compound & functional & remark & result \\
\hline
Pt-substitutional Cu in freestanding ML 1T-PtSe$_2$ & HSE06 hybrid DFT & the spin is unsure; such sites, shapes and spins missed their lab check & μ$_{spin}$, net, at charge +1 2 μB \\
Al_ad on free-standing ML 2H-MoTe$_2$ & HSE06 hybrid DFT & may be a broken-symmetry spin state; such sites, shapes and spins missed their lab check & μ$_{spin}$, net, at charge 0 1 μB \\